At the r²SCAN level, triclinic NbPd$_{7}$Pt$_{4}$ (space group P$\bar{1}$) shows a formation energy from the elements of -0.24 eV per atom.
At the r²SCAN+rVV10 level, Ag2OsCl6 (space group R-3) shows a formation energy from the elements of -0.68 eV per atom.
At the r²SCAN+U+rVV10 level, monoclinic KCaNiCl$_{6}$ (space group C2) shows a formation energy from the elements of -1.65 eV per atom.
According to r²SCAN, La2Ni3Zn5 (space group P-4m2) has a formation energy from the elements of -0.28 eV per atom.
According to r²SCAN+rVV10, NaLi3TiSe4 (space group P-43m) has a formation energy from the elements of -1.34 eV per atom.
According to r²SCAN, hexagonal Ti$_{4}$HgGaN$_{2}$ (space group P$\bar{6}$m2) has a formation energy from the elements of -1.23 eV per atom.
At the r²SCAN level, LaVN2 (space group C2) shows a formation energy from the elements of -1.41 eV per atom.
According to r²SCAN, tetragonal Ca$_{3}$YIn$_{4}$ (space group P4/mmm) has a formation energy from the elements of -0.59 eV per atom.
According to r²SCAN+rVV10, FrRbTl2Cl8 (space group I-4) has a formation energy from the elements of -1.42 eV per atom.
According to r²SCAN, rhombohedral Zr$_{6}$RuIn (space group R$\bar{3}$) has a formation energy from the elements of -0.25 eV per atom.
According to r²SCAN, GdNiBi (space group F-43m) has a formation energy from the elements of -0.72 eV per atom.
According to r²SCAN+rVV10, cubic Fr$_{2}$SiCl$_{6}$ (space group Fm$\bar{3}$m) has a formation energy from the elements of -1.85 eV per atom.